Simulation summary

Q: What does HSE06 on r2SCAN geometries give for an O atom (bonded to 2 In and 2 Zn; 3.97 Å from the defect) at an O vacancy (charge 0; the missing O was bonded to 1 In and 2 Zn; nearest metals In at 1.2 Å, Zn at 2.3 Å, Zn at 2.4 Å, In at 3.0 Å and Zn at 3.1 Å) in amorphous In-Ga-Zn-O (In:Ga:Zn = 2:1:3) (remark: such values missed their lab check; a learned potential made the glass; includes a lasting rearrangement of the glass)?
A: The C_Q(¹⁷O) is 2.29 MHz.

Q: What does r2SCAN-D4/SMD//B3LYP-D4 give for the reaction in which HF cleaves the Zr–N bond of ZrF3-NHZr(OH)3, a model fragment of an oxidised zirconium nitride surface, in an aqueous medium (3 further explicit waters, etchant at 1 mol/L, a path on which the metal first binds the new group) (remark: this method missed its lab check; the change with temperature is unreliable; the metal has fewer neighbors than in many solids, so may react far more easily than its film; the metal may hold too few waters; ωB97M-V's barriers on metals are below measured ones; forms with a further bridge, which can be much lower, were left out)?
A: The per-bond log10 TST rate (rate in s⁻¹) for 1 M etchant at T = 80 °C is 4.5.

Q: What does DFT-LDA give for wurtzite AlN with 8.33% Zn and 8.33% Zr on the cation sublattice ((0001) film at +2% biaxial strain, one quasi-random Al40Zn4Zr4N48 cell) (remark: not checked against measurements)?
A: The unit-cell parameter a is 3.209 Å and the cell length c is 4.890 Å.

Task: estimate the r2SCAN+rVV10 result for β-Si3N4(0001) with 6.0 OH and 6.0 NH per nm² (remark: this level lies at the slab's back; the surface is metastable, as it has a lower form; a thin slab's edges, which may be those of its other face).
Answer: CBM vs. vacuum -1.92 eV

Task: estimate the ωB97M-V//r2SCAN+rVV10 result for the reaction O-H* + O-Hf(NEt2)3* → (O)2Hf(NEt2)2* + HNEt2 (later ligand exchange; following O-H* + Hf(NEt2)4 → O-Hf(NEt2)3* + HNEt2; the grafted Hf is bonded to two O of the surface) on hydroxylated monoclinic HfO2(-111), with 2.3 terminal OH and 2.3 bridging OH per nm² (1.31 nm² cell) (remark: not checked against measurements).
Answer: ΔE_rxn (separated products) 1.43 eV, energy change of reaction to the separated products at the most favorable site identified 0.73 eV, reaction energy, final state = products on the surface before desorption 0.32 eV and desorption energy of the volatile product 1.11 eV

Q: What does ωB97X-D3(BJ) give for gaseous Nb(NtBu)H (name: (tert-butylimido)hydridoniobium)?
A: The Hirshfeld charge on Nb is 0.46 e, the net Hirshfeld charge on the t-butylimido ligand is -0.26 e, the Hirshfeld partial charge on the terminal hydrogen bound to the central niobium is -0.20 e, the spin population (Hirshfeld) of the niobium atom is 2.03, the Hirshfeld spin on the t-butylimido ligand is -0.05 and the net Hirshfeld spin population at the lone H ligand of the central Nb is 0.02.

Task: estimate the ωB97M-V//ωB97X-D3(BJ) result for the gas-phase dissociative electron attachment e⁻ + SeCl(OMe) → SeCl⁻ + OCH3 (remark: not checked against measurements).
Answer: reaction threshold energy from thermochemistry at 0 K -0.14 eV

Q: What does HSE06-D3(BJ)//r2SCAN+rVV10 give for the reaction O-H* + Hf(NEt2)4 → O-Hf(NEt2)3* + HNEt2 (first ligand exchange) on hydroxylated α-cristobalite SiO2(101) with 4.9 single silanols per nm² (1.63 nm² cell) (remark: not checked against measurements)?
A: The pre-reaction adsorption energy, negative when bound is -1.25 eV, the energy of the separated products relative to the separated reactants, at the best site found is -2.17 eV and the energy of reaction from isolated reactants to adsorbed products, before any product desorbs is -2.28 eV.